Calculations on In on Ga's site next to O on N's site in wurtzite GaN (P63mc) (charge +1, atom: N with 3 Ga at 1.93 to 1.94 Å and 1 In at 2.09 Å, 2.1 Å from the defect) with PBEsol ΔSCF on r2SCAN geometries (remark: such values missed their lab check) yield a N 1s core-level shift relative to the perfect crystal of 0.32 eV.

Calculations on the N–F complex (N_O–F_O) in α-alumina (R-3c, rhombohedral) (charge +1, spin 1/2, about C1 symmetry, nucleus: Al with 5 O at 1.87 to 1.99 Å and 1 N at 1.93 Å, 1.93 Å from the atom with the most spin) with HSE06 hybrid DFT (remark: the isotropic part lacks core polarization) yield an isotropic ²⁷Al HFCC of -14.5 MHz and a ²⁷Al dipolar hyperfine coupling b (A∥ = a_iso + 2b) of 2.11 MHz.

With CCSD(T)//ωB97X-D3(BJ), we obtain for the dissociative attachment process e + ZrCl4(PH3) → Cl⁻ + ZrCl3(PH3) in the gas phase (remark: not checked against measurements) an Eth (thermochemical, 0 K) of 1.20 eV.

Calculations on an O atom (bonded to 1 In and 2 Ga at 1.85 to 2.27 Å) in amorphous In-Ga-Zn-O (In:Ga:Zn = 3:2:1) (pristine structure from quench run 7) with r2SCAN meta-GGA (remark: such values missed their lab check; a learned potential made the glass) yield a nuclear quadrupole coupling constant C_Q of ¹⁷O of 2.87 MHz and a quadrupole asymmetry parameter η of 0.57.

With rev-vdW-DF2, we obtain for the band of the skeletal bend at N bonded to two C and Si (mixed with the skeletal bend at Si bonded to two C, N and O; one mode per cell) at the reacting site after the step O-H* + SiMe3(NEt2) → O-SiMe2(NEt2)* + CH4 on OH-terminated amorphous SiO2 (4.1 OH nm⁻²) (supercell cross-section 1.5 nm²) (remark: not checked against measurements; one small patch, and a learned potential made the glass; the product may have lower forms) an IR band intensity per simulation cell (electric field along the surface normal) of 9.1 km/mol.

With rev-vdW-DF2, we obtain for Si2H6 adsorbed on the Si-terminated CoSi2(111) surface pre-covered by 9.0 Cl nm⁻² (cell cross-section 1.12 nm^2) (remark: the surface itself rearranges; may include a further rebuilding of the surface) a net QTAIM charge on the adsorbate of 0.01 e, a work function change upon adsorption, ΔΦ of 0.01 eV and a highest-frequency harmonic mode of the adsorbate of 2172 cm^-1.

With r2SCAN meta-GGA, we obtain for a Zn atom (bonded to 5 O; to 4 O without the defect; 3.88 Å from the defect) at an O vacancy (charge 0; the missing O was bonded to 1 In, 1 Ga and 1 Zn; nearest metals Zn at 1.5 Å, In at 1.6 Å, Ga at 2.6 Å, Ga at 3.3 Å and In at 3.7 Å) in amorphous InGaZnO4 generated with a cooling rate of 3 K/ps (remark: not checked against measurements; a learned potential made the glass; with the core hole its sign may differ) a Zn 1s XPS binding energy shift (initial-state approximation) referenced to the mean of all Zn sites in the defect-free film of -0.46 eV and an initial-state Zn 1s core-level binding energy shift relative to the same atom in the defect-free structure of -0.46 eV.

With PBE0-D3(BJ)//ωB97X-D3(BJ), we obtain for the gas-phase reaction ZrCl4 + PH3 → Zr(PH2)Cl3 + HCl (remark: the same calculation in ωB97M-V missed its lab check on transition metals' reaction enthalpies) a ΔHr(T = 298 K) of 135.2 kJ mol⁻¹.

Calculations on the reaction Ge-S + H2 → Ge-H + H-S of one molecule with one Ge-S bond in GeS2 glass (for one 2.14 Å Ge–S bond selected for low product energy, attacked Ge coordinated by 3 S, leaving S by 2 Ge, Ge–S–Ge angle 104°) with PBE0-D3(BJ) on r2SCAN+rVV10 geometries (remark: barely checked against measurements; a learned potential made the glass; probably about 0.2 eV too low, to judge by coupled cluster on molecules; the attacked bond doesn't fully break) yield a transition-state energy relative to the gas-phase molecule and pristine glass of 1.18 eV and a reaction barrier measured from the molecule's most stable state beside the bond of 1.30 eV.

Calculations on Rh randomly substituted for Cu in CuAl2 (copper dialuminide) (I4/mcm, tetragonal) (mean over directions with stationary atoms, defect-to-lattice-site ratio 2.9:100, or 9% of the copper positions) with LDA + Kubo-Greenwood on PBEsol geometries yield a residual resistivity ρ0 of 8.3 uOhm cm and a specific residual resistivity of the defects ρ0/c of 2.9 μΩ cm per % of sites.

With PBEsol on rescaled r2SCAN geometries, we obtain for a freestanding 1.42 nm thick membrane with (100) surface orientation, made of AlMo3 (Pm-3n, cubic) (11-atomic-layer film, mixed Al–Mo termination at each surface) (remark: this method missed its lab check on elements' work functions) a workfunction ϕ of 4.71 eV.

With r2SCAN with HSE06 band edges, we obtain for B incorporated on the S sublattice (B_S) in Zn4SeS3 (P-43m, cubic) (chemically ordered alloy, growth conditions giving the lowest formation energy, Δμ(B) = -0.04 eV, Δμ(S) = -1.97 eV with respect to elemental B and S) (remark: not checked against measurements) a formation energy at the VBM for charge state +3 of 1.51 eV, a formation energy at the VBM for charge state +2 of 2.58 eV, a formation energy at the VBM for charge state 0 of 4.11 eV, a formation energy at the VBM for charge state -1 of 5.45 eV, a formation energy at the VBM for charge state -2 of 7.87 eV and an E_form (EF at midgap) of 3.93 eV.

Calculations on the sublimation Ga2(NEt2)2(tBu)2Cl2(s) → Ga2(NEt2)2(tBu)2Cl2(g) (molecular crystal, space group P-1, 1 formula unit per primitive cell) with rev-vdW-DF2 (remark: this method missed its lab check on differences between like compounds) yield a zero-point energy change on sublimation of -1.5 kJ mol⁻¹.

With r2SCAN on r2SCAN+rVV10 geometries, we obtain for a free-standing ZrO2 slab (parent phase: tetragonal P42/nmc, orientation: (100), cation layers: 8) (orientation given for a 3.6 × 3.6 × 5.2 Å bulk cell, top and bottom each with 2 × (O exchanged for 2 F) per 37 Å²) (remark: not checked against measurements; it may have no barrier to the lower form; only metastable) a surface formation energy (mean of both faces, relative to the crystal and free HF and H2O at 0 K) of -0.50 J m⁻², an energy above the monoclinic bulk (space group P21/c), with HF and H2O referenced to the free molecules at 0 K of -66.9 meV per cation and a magnitude of the vacuum potential step across the slab of 0.00 eV.

With HSE06 hybrid DFT, we obtain for W incorporated on the Al sublattice (W_Al) in wurtzite aluminum nitride (P63mc, hexagonal) (charge +1, spin 1, about C3v symmetry, nucleus: N with 4 Al at 1.86 to 1.90 Å, 4.23 Å from the atom with the most spin, mean of 6 alike) a ¹⁴N isotropic hyperfine coupling constant of 0.51 MHz, a dipolar hyperfine coupling T of ¹⁴N (A∥ = A_iso + 2T) of 0.11 MHz, a CQ(¹⁴N) of -0.09 MHz, a spin density integrated over the atom's Voronoi cell of 0.002 electrons and a site-projected net spin of p character (PAW sphere) of 0.001 electrons.

With r2SCAN+rVV10, we obtain for a C atom (in C3H9Si; bonded to 3 H and Si; one of 3 alike) of the adsorbed product of the step SiMe3(NHSiMe3) → SiMe3* + NHSiMe3* on bare (100) face of TiN (coverage = 0.86/nm2) (remark: the program warned about the relaxation's electronic state; the product may have lower forms) a minimum C–H bond length of 1.09 Å, a maximum C–H bond length of 1.10 Å, a C–Si bond length of 1.88 Å and a height z (z = 0 at the top heavy atom of the adsorbate-free surface) of 2.9 Å.